Calculated properties

Compound  Space group  Functional  Effective density of valence states at 300 K [per cm³]  Distance to the next valence band of its spin [eV]  Distance to the valence top of the other spin [eV]
CuH8C10O4F6  P-1  r2SCAN+rVV10  1.3e+21  0.49  0.33